Computed values

Co8 Mn4 Nb1 Sb8 Ta3 [R3m, No. 160] by r2SCAN (remark: the magnetic order is undecided) -> maximum local magnetic moment 3.89 Bohr magnetons, saturation magnetisation μ_0M_s 0.00 T, magnitude of the spin polarisation of the Fermi-level density of states 0.00 %, energy gain of the FM state over the most stable alternative spin configuration -1 meV per magnetic atom
KSrIrTaO6 [F-43m] by r2SCAN -> maximum local magnetic moment 0.44 Bohr magnetons, saturation magnetisation μ_0M_s 0.09 T, magnitude of the spin polarisation of the Fermi-level density of states 87 %, energy gain of the FM state over the most stable alternative spin configuration 15.3 meV per magnetic atom
LiLa2FeO6 [Pmna] by r²SCAN+U -> maximum local magnetic moment 3.16 Bohr magnetons, saturation magnetisation μ_0M_s 0.00 T, magnitude of the spin polarisation of the Fermi-level density of states 0.00 %, energy gain of the FM state over the most stable alternative spin configuration -12 meV per magnetic atom
In1 Sr5 [Pnma, No. 62] by r2SCAN -> maximum local magnetic moment 0.21 Bohr magnetons, saturation magnetisation μ_0M_s 0.03 T, magnitude of the spin polarisation of the Fermi-level density of states 26 %
Ni6GaTe2 [Cmmm] by r2SCAN -> maximum local magnetic moment 0.43 Bohr magnetons, saturation magnetisation μ_0M_s 0.00 T, magnitude of the spin polarisation of the Fermi-level density of states 0.00 %, energy gain of the FM state over the most stable alternative spin configuration -7 meV per magnetic atom
Co2 Ga5 La1 [P4/mmm, No. 123] by r2SCAN -> maximum local magnetic moment 1.21 Bohr magnetons, saturation magnetisation μ_0M_s 0.00 T, magnitude of the spin polarisation of the Fermi-level density of states 0.00 %
Ir1 Mg3 O6 [Ia-3, No. 206] by r2SCAN -> maximum local magnetic moment 1.13 Bohr magnetons, saturation magnetisation μ_0M_s 0.00 T, energy gain of the FM state over the most stable alternative spin configuration -73 meV per magnetic atom
Lu15 Mo1 O48 W8 [P1, No. 1] by HSEsol (remark: the magnetic order is undecided) -> maximum local magnetic moment 1.56 Bohr magnetons, saturation magnetisation μ_0M_s 0.04 T
iron titanium trioxide [P-1, No. 2] by r²SCAN+U -> maximum local magnetic moment 3.42 Bohr magnetons, saturation magnetisation μ_0M_s 0.00 T, energy gain of the FM state over the most stable alternative spin configuration -3 meV per magnetic atom [observed: FeTiO3 (ilmenite, R-3): ordered moment = 4 μB (for Fe)]
Mn4 O10 Pb1 Se1 [P1, No. 1] by r²SCAN+U+rVV10 (remark: the magnetic order is undecided) -> maximum local magnetic moment 3.25 Bohr magnetons, saturation magnetisation μ_0M_s 0.11 T, energy gain of the FM state over the most stable alternative spin configuration -21 meV per magnetic atom
RbAg7Al7MoF32 [P1] by r2SCAN (remark: the magnetic order is undecided) -> maximum local magnetic moment 1.68 Bohr magnetons, saturation magnetisation μ_0M_s 0.06 T, energy gain of the FM state over the most stable alternative spin configuration 0.0 meV per magnetic atom
Fe3 Si1 Ta2 [P63/mmc, No. 194] by r2SCAN -> maximum local magnetic moment 2.13 Bohr magnetons, saturation magnetisation μ_0M_s 0.00 T, magnitude of the spin polarisation of the Fermi-level density of states 0.00 %, energy gain of the FM state over the most stable alternative spin configuration -17 meV per magnetic atom
Eu1 Ge26 Se1 Si26 [R3m, No. 160] by r2SCAN (remark: the magnetic order is undecided) -> maximum local magnetic moment 6.61 Bohr magnetons, saturation magnetisation μ_0M_s 0.00 T, magnitude of the spin polarisation of the Fermi-level density of states 0.00 %, energy gain of the FM state over the most stable alternative spin configuration -2 meV per magnetic atom
B2 CoBe by r2SCAN -> maximum local magnetic moment 0.51 Bohr magnetons, saturation magnetisation μ_0M_s 0.31 T, magnitude of the spin polarisation of the Fermi-level density of states 64 %
Cu1 Ni1 O4 V1 [Imma, No. 74] by r²SCAN+U (remark: the magnetic order is undecided) -> maximum local magnetic moment 1.69 Bohr magnetons, saturation magnetisation μ_0M_s 0.00 T, energy gain of the FM state over the most stable alternative spin configuration 0.0 meV per magnetic atom
Ir1 Ni3 O6 [R3, No. 146] by r2SCAN -> maximum local magnetic moment 1.37 Bohr magnetons, saturation magnetisation μ_0M_s 0.36 T, magnitude of the spin polarisation of the Fermi-level density of states 100 %